DFT results

Q: What does DFT-r2SCAN give for the (11-20) surface of hcp Re in P63/mmc (4.1 Å film)?
A: The density of states within about 0.2 eV of the Fermi energy is 1.044 states/eV per atom.

Task: estimate the HSEsol result for a sheet of WS2 (under +1.2% of biaxial strain in its plane).
Answer: calculated max. energy gap near E$_{F}$ 2.349 eV and calculated HOMO-LUMO energy gap ΔE$_{HL}$ 2.349 eV

Q: What does PET-OMAD-S (machine-learned potential) give for the (11$\bar{2}$0) surface of thallium indium sulfide-III (3.8 Å thick film)?
A: The γ$_{surf}$ is 0.22 J/m².

Task: estimate the DFT-PBE result for the (001) surface of HfZrO4 in P21/c (5.3 Å film) (remark: doubtful: it includes the strain energy of another functional's geometry).
Answer: γ$_{surf}$ 1.33 J/m²